Calculated properties

crystal & space group & system & functional & remark & result \\
\hline
trigonal MnCr$_{2}$O$_{8}$ & P$\bar{3}$, #147 & nanosheet, thickness of 2 layers & r2SCAN & - & highest spin magnetic moment among all atomic sites 2.519 μ_B \\
tetragonal ordered IrIn$_{0.5}$Ga$_{0.5}$ & P4/mmm, #123 & gallium-site thallium (Tl$_\text{Ga}$), 1 out of 8 & r2SCAN & - & a 3.006 Å; length of lattice vector c 6.899 Å; average distance from the impurity site to the 8 nearest atoms 2.719 Å; relative change in volume per atom 1.829 % \\
orthorhombic HfTi$_{2}$GeO$_{8}$ (010) & Immm, #71 & film 9.7 angstroms in thickness & r2SCAN & - & surface energy σ 1.2 J/m² \\
KAg3ZrSeS3 & R3m & - & r2SCAN & - & average electron effective mass 0.32 m₀ \\
orthorhombic ordered In$_{0.4}$Ga$_{0.6}$As$_{0.8}$Sb$_{0.2}$ & F222, #22 & indium-site mercury (Hg$_\text{In}$), 1 out of 6 & BEEF-vdW & - & substitution energy 0.9 eV \\
hexagonal Y$_{3}$PtPd$_{2}$Sn$_{3}$ & P$\bar{6}$2m, #189 & - & r2SCAN+SOC & doubtful: it includes the strain energy of another functional's geometry & enthalpy of formation -1.1 eV/atom \\
tetragonal Zr$_{2}$PdAl & P4/mmm, #123 & - & r2SCAN & - & D(E) averaged from about 0.2 eV below to about 0.2 eV above E$_{F}$ 0.699 states/eV per atom \\
orthorhombic VAlF$_{5}$ (001) & Immm, #71 & film 7.6 angstroms in thickness & PBEsol & - & magnetic moment 0.4 μB per atom \\
Ga2SSeTe & Cc & As substituting for Se, 1 in 6 & r2SCAN & - & substitution energy 1.8 eV \\
trigonal In$_{3}$Ga$_{3}$Se$_{5}$Te & P3m1, #156 & neutral indium-on-gallium antisite defect (In$_\text{Ga}$) (site 2 of 3), 48-atom supercell & DD-RSH-CAM & - & calculated width of the largest electronic gap close to E$_{F}$ 1.273 eV; calculated HOMO-LUMO gap 1.273 eV \\
orthorhombic Ni$_{5}$Al (001) & Pmmn, #59 & film 9.9 angstroms in thickness & PBEsol & - & D(E) averaged from about 0.2 eV below to about 0.2 eV above E$_{F}$ 1.294 states/eV per atom; degree of spin polarisation around E$_{F}$ -48.12 %; highest spin magnetic moment among all atomic sites 0.520 μ_B \\
BaMg$_{2}$Au & - & slab model of the (001) surface, slab thickness of about 13 Å, indexed in the ordered cell, Mg atoms nearest the surface replaced with Li & rev-vdW-DF2 & - & work function Φ 3.0 eV \\
tetragonal MgPd$_{5}$Ag$_{4}$ & P4/mmm, #123 & - & HSE06 & doubtful: it includes the strain energy of another functional's geometry & enthalpy of formation -0.3 eV/atom \\
rhombohedral LuH$_{2}$Br & R$\bar{3}$m, #166 & nanosheet, thickness 1 layer & r2SCAN+D4+SOC & - & calculated smallest direct gap 2.099 eV \\
monoclinic Ga$_{2}$Al$_{2}$NP$_{3}$ & Pm, #6 & aluminum-site silicon (Si$_\text{Al}$) (site 1 of 4), 1 out of 8 & r2SCAN & - & calculated width of the largest electronic gap close to E$_{F}$ 1.064 eV; calculated HOMO-LUMO gap 0.000 eV \\
ScPt2Zn & I-4m2 & neutral Pt-on-Sc antisite, 36-atom cell, from the pure elements & SOGGA & doubtful: it includes the strain energy of another functional's geometry & formation energy 3.1 eV \\